DFT results

[PBEsol+DMFT] Cr2GaN (R3m), (11-20) surface, 4.2 Å film: maximum PM-phase persistent d-shell moment = 2.253 μ_B, largest instantaneous d-shell magnetic moment = 2.861 μ_B
[PBEsol+DMFT] Fe4Pt4Ni5 (I4/m): maximum PM-phase persistent d-shell moment = 2.683 μ_B, largest instantaneous d-shell magnetic moment = 2.873 μ_B
[PBEsol+DMFT] NbSiSb (P4/nmm): maximum PM-phase persistent d-shell moment = 0.063 μ_B, largest instantaneous d-shell magnetic moment = 1.715 μ_B, quasi-particle mass in units of the bare band mass = 1.065
[PBEsol+DMFT] TlCdCrCl6 (P312), neutral vacant Cl site, 27-atom cell: maximum PM-phase persistent d-shell moment = 3.978 μ_B, largest instantaneous d-shell magnetic moment = 4.038 μ_B
[PBEsol+DMFT] YHfCo4 (F-43m), neutral Hf antisite on the Y site, 24-atom cell: maximum PM-phase persistent d-shell moment = 0.353 μ_B, largest instantaneous d-shell magnetic moment = 1.507 μ_B
[PBEsol+DMFT] nickel chloride (P21/c): maximum PM-phase persistent d-shell moment = 1.832 μ_B, largest instantaneous d-shell magnetic moment = 1.876 μ_B
[PBEsol+DMFT] CrWCN (P3m1), (11-20) surface, 5.6 Å film: maximum PM-phase persistent d-shell moment = 0.698 μ_B, largest instantaneous d-shell magnetic moment = 2.082 μ_B, quasi-particle mass in units of the bare band mass = 1.395
[PBEsol+DMFT] PtSeTe (P3m1), Fe substitutional on Pt (site 2 of 4), 25% Fe: maximum PM-phase persistent d-shell moment = 2.599 μ_B, largest instantaneous d-shell magnetic moment = 2.838 μ_B
[PBEsol+DMFT] Fe4Co3, thin film exposing the (001) face, about 10 Å thick ({100} on the underlying cubic axes), with Cr for the outermost Fe: maximum PM-phase persistent d-shell moment = 4.214 μ_B, largest instantaneous d-shell magnetic moment = 4.325 μ_B
[PBEsol+DMFT] CaFe2BiO6 (R3): maximum PM-phase persistent d-shell moment = 4.223 μ_B, largest instantaneous d-shell magnetic moment = 4.322 μ_B
[PBEsol+DMFT] HfNiGe (10-10) surface (P63mc), 3.5 Å film: maximum PM-phase persistent d-shell moment = 0.164 μ_B, largest instantaneous d-shell magnetic moment = 1.016 μ_B, quasi-particle mass in units of the bare band mass = 1.233
[PBEsol+DMFT] NiPd2Tl (P4/mmm): maximum PM-phase persistent d-shell moment = 0.784 μ_B, largest instantaneous d-shell magnetic moment = 1.048 μ_B, quasi-particle mass in units of the bare band mass = 6.058
[PBEsol+DMFT] Ca2MnI6 (P-31m): maximum PM-phase persistent d-shell moment = 4.875 μ_B, largest instantaneous d-shell magnetic moment = 4.888 μ_B
[PBEsol+DMFT] MnPdCo5Ni (Amm2): maximum PM-phase persistent d-shell moment = 3.338 μ_B, largest instantaneous d-shell magnetic moment = 3.557 μ_B
[PBEsol+DMFT] Ag3VSSe3 (R3m), P substitutional on S, 1 in 4: maximum PM-phase persistent d-shell moment = 0.037 μ_B, largest instantaneous d-shell magnetic moment = 1.748 μ_B
[PBEsol+DMFT] BaVAsO6 (P312), neutral As interstitial, 27-atom cell: maximum PM-phase persistent d-shell moment = 0.980 μ_B, largest instantaneous d-shell magnetic moment = 1.558 μ_B
[PBEsol+DMFT] CaPdP (Amm2): maximum PM-phase persistent d-shell moment = 0.039 μ_B, largest instantaneous d-shell magnetic moment = 0.681 μ_B, quasi-particle mass in units of the bare band mass = 1.015
[PBEsol+DMFT] TaNbWSi6 (100) surface (Fmm2), 4.6 Å film: maximum PM-phase persistent d-shell moment = 0.191 μ_B, largest instantaneous d-shell magnetic moment = 1.757 μ_B, quasi-particle mass in units of the bare band mass = 1.038
[PBEsol+DMFT] NbRh (101) surface (P4/mmm), 4.6 Å film: maximum PM-phase persistent d-shell moment = 0.207 μ_B, largest instantaneous d-shell magnetic moment = 1.763 μ_B, quasi-particle mass in units of the bare band mass = 1.159
[PBEsol+DMFT] Zr3Ta2C5, thin film exposing the (100) face, about 14 Å thick ({211} on the underlying cubic axes), with Mo for the outermost Ta: maximum PM-phase persistent d-shell moment = 0.119 μ_B, largest instantaneous d-shell magnetic moment = 1.746 μ_B, quasi-particle mass in units of the bare band mass = 1.024
[PBEsol+DMFT] FeNi2 (10-10) surface (P-62m), 5.9 Å film: maximum PM-phase persistent d-shell moment = 2.641 μ_B, largest instantaneous d-shell magnetic moment = 2.818 μ_B
[PBEsol+DMFT] GdMnSi (P4/nmm), Sb substituting for Si, 1 in 8: maximum PM-phase persistent d-shell moment = 2.215 μ_B, largest instantaneous d-shell magnetic moment = 2.777 μ_B
[PBEsol+DMFT] Co2GaAl (Fm-3m): maximum PM-phase persistent d-shell moment = 0.173 μ_B, largest instantaneous d-shell magnetic moment = 1.341 μ_B, quasi-particle mass in units of the bare band mass = 1.436
[PBEsol+DMFT] BaH2Ni3V2O10 (R-3m), Fe substitutional on Ni, 1 in 6 (remark: not the ground state): maximum PM-phase persistent d-shell moment = 3.767 μ_B, largest instantaneous d-shell magnetic moment = 3.799 μ_B
[PBEsol+DMFT] YCrPt6 (P4/mmm), neutral Pt vacancy (next to 4 Cr and 8 Pt), 32-atom cell: maximum PM-phase persistent d-shell moment = 3.801 μ_B, largest instantaneous d-shell magnetic moment = 3.987 μ_B
[PBEsol+DMFT] CoV (Pm-3m), (110) surface, 8.1 Å film: maximum PM-phase persistent d-shell moment = 0.849 μ_B, largest instantaneous d-shell magnetic moment = 2.182 μ_B, quasi-particle mass in units of the bare band mass = 2.135
[PBEsol+DMFT] YRuIrSi2 (I-4m2): maximum PM-phase persistent d-shell moment = 0.000 μ_B, largest instantaneous d-shell magnetic moment = 1.410 μ_B
[PBEsol+DMFT] stannite CFTS (100) surface, 5.4 Å film (remark: not the ground state): maximum PM-phase persistent d-shell moment = 2.625 μ_B, largest instantaneous d-shell magnetic moment = 2.875 μ_B
[PBEsol+DMFT] Hf2Ti2Cr3N7 (R3m): maximum PM-phase persistent d-shell moment = 2.180 μ_B, largest instantaneous d-shell magnetic moment = 2.616 μ_B
[PBEsol+DMFT] Mn2Fe4PdNi5 (P2/m), Cr substitutional on Mn, 1 in 4: maximum PM-phase persistent d-shell moment = 3.317 μ_B, largest instantaneous d-shell magnetic moment = 3.531 μ_B
[PBEsol+DMFT] Mn2ZnO6 (P-31m), neutral vacant Mn site, 27-atom cell: maximum PM-phase persistent d-shell moment = 2.398 μ_B, largest instantaneous d-shell magnetic moment = 2.795 μ_B
[PBEsol+DMFT] VTeSe4 (C2/m), two-dimensional structure, 4 layers: maximum PM-phase persistent d-shell moment = 1.476 μ_B, largest instantaneous d-shell magnetic moment = 2.206 μ_B, quasi-particle mass in units of the bare band mass = 2.625